α-alumina in R-3c, Mg dopant on an Al site adjacent to a Ge dopant on an Al site (Mg_{Al}–Ge_{Al})
functional: PBE0
remark: some electrons of Ge_Al–Mg_Al(-3) may be the host's own
binding energy for (Ge_{Al}-Mg_{Al})³⁻ from Ge_{Al}²⁻ + Mg_{Al}¹⁻ (energy released on pairing): -0.64 eV

HfZrO4 in Pc, Ga on Hf's site next to Y on Zr's site, an ordered alloy
functional: r2SCAN meta-GGA
remark: the host may rearrange around Ga_Hf–Y_Zr(+2); the host may rearrange around Ga_Hf(+1); the host may rearrange around Y_Zr(+1)
binding energy for (Ga_{Hf}-Y_{Zr})²⁺ from Ga_{Hf}¹⁺ + Y_{Zr}¹⁺ (energy released on pairing): 0.69 eV